Simulation summary

- GaGeP (P3m1), (01-11)-oriented surface: r2SCAN meta-GGA (remark: may be polar) surface energy σ 1.13 J/m²